DFT results

## W2MoSi6 (Fmmm, No. 69)
LAK results
calculated band-gap energy: 0.0 eV

## potassium bromide (KBr) (Fm-3m, No. 225), on the lattice of KCl
DFT-LDA results
calculated band-gap energy: 5.1 eV
experiment: unstrained KBr (rock-salt, Fm-3m): band gap = 7.5 eV (approximate)

## PbF2 (P212121), +6.75% shear strain between [100] and [010]
DFT (PBEsol) results
strain energy E_s: 10.10 meV/atom
shear component of the stress tensor: 2.708 GPa

## ordered Ga0.5Al0.5Sb (Cm, No. 8), +1.6% uniaxial strain along [001]
r2SCAN+rVV10 results
conduction-band effective mass: 0.12 m_e

## Cd2Zn6S7Se (P3m1), -0.8% biaxial strain in the (0001) plane
Stillinger-Weber (force field) results
volume: 21 Å³ per atom

## phosphorus pentafluoride (PF5) (P6_3/mmc, No. 194), +4.5% shear strain between [1-100] and [0001]
PBEsol+D3(BJ) results
remark: doubtful
harmonic mean of the directional hole effective masses: 7.493 m_e

## W3Al5 (P4/mmm, No. 123)
DFT-LDA results
calculated band-gap energy: 0.0 eV

## ordered Zn0.5Cd0.5Te (P-4m2, No. 115)
HSE06@PBE results
calculated E_g^dir: 1.576 eV

## Zr2Ti2CoPt (C2/m, No. 12), +2% biaxial strain in the (100) plane, other dimensions held
PET-OMat-S (machine-learned potential) results
strain energy E_s: 12.82 meV/atom
mean in-plane stress σ_∥ (positive = tensile): 5.716 GPa

## CdMnTe2 (Cm, No. 8), -1.5% uniaxial strain along [100]
DFT (PBE) results
volume: 34 Å³ per atom

## ordered Sn0.5Ge0.5 (Pmna, No. 53), +0.5% biaxial strain in the (001) plane
r2SCAN meta-GGA results
volume: 29 Å³ per atom

## 4H-germanium, +1.5% biaxial strain in the (0001) plane
CHGNet 0.3.0 (machine-learned potential) results
strain energy E_s: 0.588 meV/atom
mean in-plane stress σ_∥ (positive = tensile): 0.232 GPa